Simulation summary

1. Hf2Zr2MoC5 in R3m, neutral V_Zr center (site 2 of 2), 30 atoms per supercell, pure elements as reference: r²SCAN formation energy 9.34 eV
2. HfTiNi4 in F-43m: r2SCAN+SOC density of states within about 0.4 eV of the Fermi level 1.020 states/eV per atom
3. ZrAgGe2 in P4/nmm: PET-OMAD-S (machine-learned potential) volume 17.5 Å³ per atom
4. AuGaS2 in R-3m: HSE06 computed smallest direct gap 2.464 eV